ZrSn₂O₆ [P-31m, #162]; DFT-r2SCAN; wavenumber of the lowest-lying optical phonon at the Brillouin zone centre (negative if imaginary) 106.2 cm-1; mean electronic dielectric constant ε∞ 4.326; isotropically averaged refractive index n(λ → ∞) 2.080; optical anisotropy Δn (ne − no) -0.057
anatase TiO₂, [110] axis strained by +1.5%, remaining dimensions unchanged; DFT-r2SCAN; E_strain 2.273 meV/atom; uniaxial stress (tension positive) 4.695 GPa